Compound	Space group	System	Theory	Remark	Result
RhHCl2···SiCl(CH3)3 product complex formed by gas-phase ligand exchange between RhCl3 and SiH(CH3)3	-	spin-zero state	ωB97X-D3(BJ)	-	net charge of the first reactant fragment from Hirshfeld population analysis -0.24 e
GaP	-	vacancy–H defect pair (V_{Ga}–H_{i}), charge -1, spin 1/2, about Cs symmetry, nucleus: P with 3 Ga at 2.35 to 2.36 Å, with the most spin	HSE06	-	atomic spin population (Voronoi partitioning) 0.599 electrons; spin-up minus spin-down s occupation in the atom's PAW sphere 0.025 electrons; p contribution to the site's PAW-sphere spin magnetisation 0.322 electrons; d-orbital spin population in the atom's PAW sphere -0.001 electrons
α-SnO	P4/nmm	N on O's site next to interstitial H, charge 0, C1 but nearly Cs symmetry, local vibrational mode: the 3rd highest of 4, a bend or wag of H across its bond to N	r2SCAN	-	ω_harm 646 1/cm; harmonic wavenumber with deuterium substituted for the hydrogen atom of the defect 582 1/cm; harmonic vibrational frequency with the defect's ¹⁴N replaced by ¹⁵N 637 1/cm
B_C defect near the polar-face SiO2/4H-SiC interface	-	1.3 Å from the SiO2/4H-SiC(0001) interface (Si face, interface 1), on the SiC side, site bonded to 4 Si	HSE06	one site in one model	net magnetic moment (spin only) in charge state 0 1 μB; nearest-neighbour distance of the B atom (B–Si), q = 0 1.963 angstrom; intrinsic atomic orbital charge, B atom, q = 0 -1.01 e; Hirshfeld spin population of the most spin-polarized atom, B, charge state 0 0.26 μB